Formula; Symmetry; Theory; Average first-shell bond length around the Co site [Å]
Co2InBi2; P21/m; GGA-PBEsol; 2.717